DFT results

Q: What does r²SCAN give for the (21-30) surface of ZrFe3Si2 (P6/mmm)?
A: The electron work function is 3.86 eV.

Task: estimate the r²SCAN result for the (100) facet of AlCo$_3$Mn$_2$ (Cmmm).
Answer: electron work function 4.49 eV

Task: estimate the r2SCAN+rVV10 result for the (100) facet of half-Heusler HoPtSb.
Answer: electron work function 3.84 eV

Q: What does r²SCAN give for the (114) facet of Al$_3$Cu$_{13}$ (P4/mmm)?
A: The electron work function is 4.86 eV.

Task: estimate the r²SCAN result for the (105) facet of Fe$_3$Ni$_2$ (I4/mmm).
Answer: electron work function 4.86 eV

Task: estimate the r²SCAN result for the (211) facet of omega-Al$_7$Cu$_2$Ru.
Answer: electron work function 4.24 eV

Task: estimate the r2SCAN+rVV10 result for the (111) facet of B2 ZnZr.
Answer: electron work function 3.99 eV

Q: What does r²SCAN give for the (10-2) facet of AlMn$_6$Si (C2/m)?
A: The electron work function is 4.27 eV.